First-principles data

Formula, Symmetry, System, Functional, Total magnetic moment per atom [μB/atom]
Mn₃Si, Pm3̄n, pressure: 2 GPa, DFT (LDA), 0.31